DFT results

| Compound | Symmetry | Theory | Energy of formation [eV/atom] |
|---|---|---|---|
| monoclinic TlCa2AsTe4 | Cm | DFT (r2SCAN) | -1.0 |